We ran r2SCAN meta-GGA on Re at the bcc W Σ9 (114)[1-10] symmetric tilt GB (substituting for W 2.0 Å from the boundary plane, one solute atom per 0.85 nm²) (remark: this method missed its lab check) and found that its segregation energy ΔE_seg from a bulk W substitutional site (negative if bound) is -0.42 eV.